- an As vacancy near the interface of pseudomorphic In0.5Al0.5As on In0.5Ga0.5As(001), 9.5 Å into the In0.5Ga0.5As from interface 2, at a site bonded to 2 Ga + 2 In: TASK (remark: one site in one model; one charge is only metastable; the defect moves or rebonds away from this site; not converged with the cell's size; the same calculation in HSE06 missed its lab check) transition level above valence band of In0.5Ga0.5As (-1/-3) 1.03 eV, transition level above valence band of In0.5Ga0.5As (-2/-3) 0.96 eV
- interstitial H near the interface of Al2O3 on cation-terminated In0.5Ga0.5As(001), 7.3 Å into the In0.5Ga0.5As from interface 1, the upper cation-terminated (001) face of In0.5Ga0.5As against Al2O3, bonded to 1 As at charge +1, bonded to 1 Ga at charge -1: TASK (remark: one site in one model; one charge is only metastable; the same calculation in HSE06 missed its lab check) transition level above valence band of In0.5Ga0.5As (+1/0) 1.02 eV
- H_i near the interface of In0.5Ga0.5As grown pseudomorphically on InP(001), 3.1 Å deep on the In0.5Ga0.5As side of interface 1, q = +1 bonds to 1 As, q = -1 bonds to 1 Ga: HISS (remark: one site in one model; one charge is only metastable; the same calculation in HSE06 missed its lab check) transition level above valence band of In0.5Ga0.5As (+1/0) 1.29 eV